compound	space group	case	functional	remark	result
wurtzite InN	P63mc	As on N's site, neutral	DFT-PBEsol	-	distance from As to In (the 3 nearest In) 2.47 Å; distance from As to In (the 4th nearest In) 2.49 Å
amorphous In-Ga-O with In:Ga = 1:2	-	Ga atom (bonded to 5 O; 3.56 Å from the defect) at interstitial H (charge +1; as a hydroxyl; nearest metals Ga at 2.3 Å, Ga at 2.4 Å, In at 2.8 Å, Ga at 3.0 Å and Ga at 3.0 Å)	LAK on r2SCAN geometries	such values missed their lab check; a learned potential made the glass; the sign means little, as η is near 1	quadrupole coupling C_Q of ⁷¹Ga 9.5 MHz
ZB InP	-	P–Sn defect pair (P_{In}–Sn_{In}), in its lowest form at each charge	DFT-HSE06	-	relaxation volume (charge +1, Fermi level at the valence band top) -10.2 Å³; relaxation volume (charge +1, Fermi level at the conduction band bottom) 4.0 Å³; slope of the formation energy with tensile biaxial strain in the (001) plane (charge +1, Fermi level at the valence band top, minimum over orientations) 30 meV/%; slope of the formation energy with tensile biaxial strain in the (001) plane (charge +1, Fermi level at the valence band top, maximum over orientations) 46 meV/%; slope of the formation energy with tensile strain under uniaxial stress along [110] (charge +1, Fermi level at the valence band top, minimum over orientations) -22 meV/%; slope of the formation energy with tensile strain under uniaxial stress along [110] (charge +1, Fermi level at the valence band top, maximum over orientations) 54 meV/%
CaO (100) surface, no adsorbates	-	reaction CaCl2(NH3)2* + 2 H* (on O) → Ca vacancy holding 2 H + CaCl2(NH3)2(g) at a top Ca atom (originally bonded to 5 O), 1.37 nm² cell	HSE06-D3(BJ)//r2SCAN+rVV10	not checked against measurements; a state may be metastable	desorption energy of the etch product 3.52 eV
SiH3Cl* → SiH3* + Cl* step on Si-terminated CoSi2(111) at an N,N'-diisopropylacetamidinate (iPr-amd) precoverage of 1.3 nm⁻²	-	1.49 nm² cell, iPr-amd: N,N'-diisopropylacetamidinate	RPBE//rev-vdW-DF2	the clean surface's cell may differ in width; it binds differently on the clean surface	energy of the transition state less that on the clean surface, both relative to the gas 0.73 eV
bilayer of GaSe-type Ga2SeTe (Te-Ga-Ga-Se from the bottom) on ZrSe2 with its upper layer shifted 7/12 of the cell's long diagonal from AbC CbbC stacking	-	sites lettered from the bottom, anions in capitals, strained to a common lattice, AbC AccA is at 1/3	r2SCAN+rVV10	not checked against measurements; rough, as the gap is nearly or fully closed	energy relative to AbC AccA stacking 24.56 meV per unit cell; interlayer spacing between the facing atomic planes 3.465 Å; electrostatic potential step (vacuum above minus below) -272.4 mV
β-Si3N4(0001) surface with 6.0 NH2 groups and 6.0 NH groups per nm²	-	etch step (*N)2(*NH)Si(OH) + HCl(g) → (*N)2(*NH)SiCl + H2O(g) (HCl replacing OH), 1.50 nm² cell	transition-state theory on HSE06-D3(BJ)//r2SCAN+rVV10 with a CCSD(T) cluster correction	r2SCAN+rVV10 missed its lab check on barriers; a higher saddle may lie on the way; a proton is already shared or passed in the adsorbed state	log10 of the rate constant of crossing the barrier in s⁻¹ (from the adsorbed state, 25 °C) -28.6; log10 of the rate constant of crossing the barrier in s⁻¹ (from the adsorbed state, 250 °C) -10.6; log10 of the rate constant of crossing the barrier in s⁻¹ (from the adsorbed state, 600 °C) -0.9
amorphous In-Ga-Zn oxide (In:Ga:Zn = 3:2:1)	-	O atom (bonded to 3 In and 1 Ga; 3.55 Å from the defect) at an O vacancy with two H 2.1 and 4.1 Å away (charge +2; as one H on metal and a hydroxyl; the missing O was bonded to 1 In and 2 Ga; the metals nearest to the vacant site are Ga at 2.4 Å, In at 2.5 Å, Ga at 2.6 Å, In at 3.2 Å and In at 3.3 Å)	DFT-r2SCAN	not checked against measurements; a learned potential made the glass; without the cell's charged background, about 0.2 eV higher per unit of positive charge; with the core hole its sign may differ	initial-state O 1s binding-energy shift (relative to its element's mean in the defect-free film) 0.53 eV; initial-state O 1s binding-energy shift (relative to the same atom without the defect) 0.17 eV
4H-CSi	-	Be–Mg defect pair (Be_{Si}–Mg_{Si}), 4H polytype, charge -1, spin 1/2, on the hexagonal site of Si and the hexagonal site of Si, about C1 symmetry, nucleus: C with 3 Si at 1.83 to 1.85 Å and 1 Mg at 2.12 Å, 3.38 Å from the atom with the most spin	PBEsol on HSE06 geometries	may be spin-contaminated	isotropic ¹³C hyperfine coupling a 12.2 MHz; axial ¹³C hyperfine coupling b (A∥ = a + 2b) 12.1 MHz; net spin on the atom (in its Voronoi cell) 0.124 electrons
C	Fd-3m	Mg–C defect pair (Mg_{C}–C_{i}), charge -1, C1 but nearly Cs symmetry, atom: the defect's C, with 4 C and 1 Mg as neighbours	DFT-r2SCAN	-	on-site force constant (stiffest axis, with all other atoms held) 56.2 eV/Å²; on-site force constant (middle axis, with all other atoms held) 40.8 eV/Å²; on-site force constant (softest axis, with all other atoms held) 37.2 eV/Å²
splitting of RhCl(PF3)2* into RhCl(PF3)* and PF3* on the (211) face of rhodium with preadsorbed boron at 11.2 × 10¹⁴ cm⁻²	-	1.78 nm² cell	harmonic transition-state theory on rev-vdW-DF2	this method missed its lab check on clean surfaces' barriers; the surface itself rearranges; a bond is so stretched that an adsorbate may be little more than its pieces; it may split as it lands; may be too fast, as any rise to the separated fragments isn't counted	log10 of the forward rate constant in s⁻¹ (200 °C) 11.5; log10 of the forward rate constant in s⁻¹ (300 °C) 11.6; log10 of the forward rate constant in s⁻¹ (400 °C) 11.7
bare Ir(111)	-	surface Ir atom (bonded to 9 Ir, and to N of the adsorbate; 0.1 Å above the adsorbate-free surface's top heavy atom) beside the adsorbed product of the step NMe2* → MeN=CH2* + H* (earlier: NMe2 is adsorbed alone), coverage 0.98 per nm²	r2SCAN+rVV10	the product may have lower forms	shortest bond length Ir-Ir 2.65 Å; longest bond length Ir-Ir 2.77 Å; bond length Ir-N (to the adsorbate) 2.08 Å
gaseous SbCl3(py)	-	name: trichloro(pyridine)antimony	ωB97M-V//ωB97X-D3(BJ)	not checked against measurements	vertical ionization energy 9.39 eV; adiabatic ionization energy 8.64 eV; vertical electron affinity 0.15 eV; adiabatic electron affinity (the anion is in loosely held pieces) 1.69 eV; anion vertical detachment energy (the anion is in loosely held pieces) 3.85 eV
MgZnSe2	P-4m2	Sb on Se's site, an ordered alloy	DD-RSH-CAM	this method missed its lab check	transition level above valence band (+3/+1) 0.80 eV; transition level below conduction band (+3/+1) 2.95 eV; transition level above valence band (+1/0) 1.15 eV; transition level below conduction band (+1/0) 2.61 eV; transition level above valence band (0/-1) 2.00 eV; transition level below conduction band (0/-1) 1.76 eV
gaseous ZrCp(NMe2)2	-	name: (cyclopentadienyl)bis(dimethylamido)zirconium	binary-encounter-Bethe (BEB) theory on G0W0 levels//ωB97X-D3(BJ)	not checked against measurements	electron-impact ionization rate coefficient (Maxwellian electrons, kT = 2 eV) 3.1e-15 m³/s; electron-impact ionization rate coefficient (Maxwellian electrons, kT = 3 eV) 1.5e-14 m³/s; electron-impact ionization rate coefficient (Maxwellian electrons, kT = 5 eV) 6.8e-14 m³/s; electron-impact ionization rate coefficient (Maxwellian electrons, kT = 10 eV) 2.9e-13 m³/s
aqueous Ge–H bond cleavage in GeH3-H by H2O with the assistance of H3PO4	-	3 further explicit waters, etchant at 1 mol/L, direct path with no adduct	r2SCAN-D4/SMD//B3LYP-D4	this method missed its lab check; the change with temperature is unreliable; ωB97M-V's barriers for Ge and SiGe are far above those from measured etch rates	log10 of the Eyring rate per bond in s⁻¹ (80 °C, 1 mol/L of etchant) -10.4; log10 of the Eyring rate per bond in s⁻¹ (160 °C, 1 mol/L of etchant) -7.4
reaction AlH(CH3)2* → Al(CH3)2* + H* on Al-terminated Al3Ta(110) precovered with 8.6 CH3 per nm²	-	1.4 nm² cell	harmonic transition-state theory on rev-vdW-DF2	this method missed its lab check on clean surfaces' barriers; the layer has a lower arrangement that the search missed; the layer rearranges into a higher form than its reference, and a lower one may exist	log10 of the reaction probability per collision from the gas (300 °C, if the layer doesn't block it) -15.1
2L MgI2 with antiparallel AbC-AcB stacking order	-	sites lettered from the bottom, anions in capitals	HSE06 on r2SCAN+rVV10 geometries	not checked against measurements	calculated band gap 4.5 eV
one H atom on free-standing graphene with a trivacancy	-	-	RPBE-D3(0) on r2SCAN+rVV10 geometries	barely checked against measurements	binding energy (at its deepest site, against the free atom, positive if bound) 4.89 eV; energy relative to ½ H2 (at its deepest site) -2.61 eV; energy relative to an adatom on the pristine sheet (at its deepest site) -4.06 eV
iridium silicide (IrSi)	Pnma	I at a vacancy trap on the Si sublattice, I next to 6 Ir and 4 Si	DFT-r2SCAN	-	vibrational energy ħω of I in the fixed host (lowest of three modes) 21 meV; vibrational energy ħω of I in the fixed host (middle of three modes) 22 meV; vibrational energy ħω of I in the fixed host (highest of three modes) 24 meV
zinc blende AsGa	F-43m	Ga–vacancy defect pair (Ga_{As}–V_{As}), in its lowest form at each charge	DD-r2SCAN	-	transition level above valence band (+1/0) 0.38 eV; pressure coefficient of the transition level's height above the valence band (+1/0) -183 meV/GPa; pressure coefficient of the transition level's depth below the conduction band (+1/0) 297 meV/GPa
Ti-alloyed polar Pca2₁ Hf0.5Zr0.5O2 with Ti on 12.5% of cation sites	-	(001) film at -2% biaxial strain, one quasi-random Hf14Zr14Ti4O64 cell, single domain, axis 1 the long one and 3 along the polarization as counted from fluorite	DFT (LDA)	not checked against measurements	piezoelectric constant d33,f of a clamped film (along its normal) -2.26 pm/V
hydrogen-covered GaN(0001)	-	neutral As atom on N's site, H on three top atoms in four, 1.05 nm² cell	ωB97M-V//r2SCAN+rVV10	r2SCAN+rVV10 missed its lab check	segregation energy from the sixth atomic layer to the second atomic layer (negative if favourable) -1.70 eV
Mg-doped polar orthorhombic (Pca2_1) ZrO2 with Mg on 3.12% of cation sites, compensating vacancies on 1.56% and uncompensated vacancies on 1.56% of the O sites	-	stress-free, one quasi-random Zr31MgO62 cell, uniform polarization reversal through the tetragonal structure	DFT (LDA)	the same calculation in r2SCAN+rVV10 missed its lab check; real films switch at far lower fields	intrinsic coercive field from the path's steepest slope (forward) 8.8 MV/cm; intrinsic coercive field from the path's steepest slope (backward) 7.5 MV/cm
B-Nb2O5	-	Nb-site In (In_{Nb})	DFT-r2SCAN	-	displacement of the In atom from the lattice site (charge 0) 0.10 Å
diamond cubic Si	Fd-3m	Au on Si's site next to Ga on Si's site, charge 0, spin 1, about C3v symmetry, nucleus: Si with 4 Si at 2.35 to 2.36 Å, 7.72 Å from the atom with the most spin, mean of 6 alike	DD-PBE0 on HSE06 geometries	the ground state is unsure; the isotropic part lacks core polarization	isotropic ²⁹Si hyperfine coupling a -2.91 MHz; axial ²⁹Si hyperfine coupling b (A∥ = a + 2b) -0.99 MHz
bare tetragonal SrTiO3(001), SrO-ended	-	ordered monolayer of the amine C6H7N (R-NH2 → RNH2*, R = phenyl), 3.3 molecules per nm², 1 per cell	rev-vdW-DF2	this kind of calculation missed its lab check; such tilts were far too large	tilt of the tails from the surface normal 55 degrees
gas-phase dissociative electron attachment e⁻ + Pd(OH)(Me-amd) → Pd(Me-amd)⁻ (rearranged) + OH	-	Me-amd: N,N'-dimethylacetamidinato	PBE0-D3(BJ)//ωB97X-D3(BJ)	not checked against measurements	thermochemical threshold energy at 0 K 1.76 eV
Pt(111) (clean surface)	-	ordered monolayer of the phosphonic acid C18H39O3P (R-PO(OH)2 → RPO3H* + ½ H2, R = octadecyl)	rev-vdW-DF2	this kind of calculation missed its lab check; at one density or more, includes a rearrangement of the surface	packing density with the lowest energy per molecule (out of 3.75, 4.28 and 5) 3.75 molecules/nm²
cubic Dy2O3	-	Ag at an interstitial site (Ag_{i})	r2SCAN with HSE06 band edges	a lower state may be missing; the guest may have taken a host atom's site; less sure for a partly filled d or f shell; the carriers may be the host's own; the host's gap may be too narrow	transition level above valence band (+1/-1) 4.29 eV; transition level below conduction band (+1/-1) 1.17 eV
amorphous In-Zn-O with In:Zn = 1:2	-	O atom (neighbours Zn at 1.97 Å (which has 4 O), Zn at 1.97 Å (5 O), In at 2.16 Å (5 O), In at 2.21 Å (5 O); 3.61 Å from the defect) at an O vacancy (charge +2; the missing O was bonded to 2 In and 2 Zn; nearest metals Zn at 2.1 Å, Zn at 2.3 Å, In at 2.4 Å, In at 2.4 Å and Zn at 2.8 Å)	LAK ΔSCF on r2SCAN geometries	not checked against measurements; a learned potential made the glass; includes a lasting rearrangement of the glass; without the cell's charged background, about 0.2 eV higher per unit of positive charge	core-level O 1s binding-energy shift (relative to its element's mean in the defect-free film) -0.09 eV
amorphous In-Ga-O with In:Ga = 2:1	-	O atom (bonded to 3 In; 2.76 Å from the defect) at interstitial H (charge -1; as H on metal; nearest metals In at 1.7 Å, In at 2.7 Å, In at 2.9 Å, In at 3.3 Å and In at 3.4 Å)	LAK on r2SCAN geometries	such values missed their lab check; a learned potential made the glass; usually not the lowest form at this charge; includes a lasting rearrangement of the glass	quadrupole coupling C_Q of ¹⁷O 4.19 MHz